- hydroxylated monoclinic HfO2(001), with 7.6 bridging OH per nm², Cl atom (in AlCl2; bonded to Al, and to Hf of the surface; accepting an H bond from O) of reacted AlCl3 (split into AlCl2 (on Hf and O) and Cl (on Hf)), coverage 0.95 per nm²: r²SCAN ΔSCF on r²SCAN+rVV10 geometries (remark: not checked against measurements; other products may be lower) core-level Cl 2p3/2 binding-energy shift (relative to Cl bonded to Al in gaseous AlCl3) -2.53 eV, initial-state part of the Cl 2p3/2 shift (relative to Cl bonded to Al in gaseous AlCl3) -1.01 eV, final-state (screening) part of the Cl 2p3/2 shift (relative to Cl bonded to Al in gaseous AlCl3) -1.52 eV